Computed values

Compound & Symmetry & Theory & Result \\
\hline
orthorhombic Na$_{2}$MgTe$_{2}$ & Ibam & r2SCAN+rVV10 shifted to the HSE06 gap & refractive index n along [100] at λ = 589 nm 2.40; refractive index along the b axis at 589 nm 2.35; refractive index at 589 nm for light polarized along c 2.41 \\
orthorhombic BaLaCuTe$_{2}$S & Cmcm & r2SCAN+rVV10 shifted to the HSE06 gap & refractive index n along [100] at λ = 589 nm 3.11; refractive index along the b axis at 589 nm 3.20; refractive index at 589 nm for light polarized along c 3.05 \\
trigonal CaYIO$_{6}$ & P$\bar{3}$1c & r2SCAN shifted to the HSE06 gap & RI at 589 nm (polarization ⊥ c) 1.86; refractive index at 589 nm for light polarized along c 1.78 \\
monoclinic MnInBrCl$_{2}$ & P2$_{1}$/m & r2SCAN+U+rVV10 shifted to the HSE06 gap & n(589 nm) at 20° from the a axis 2.06; index of refraction at 589 nm for light polarized 38° from the c-axis 2.08; refractive index along the b axis at 589 nm 2.15 \\